Computed values

[r2SCAN+D3(BJ)] Al3Sn (Pm-3m): ΔH_f = 0.2 eV atom⁻¹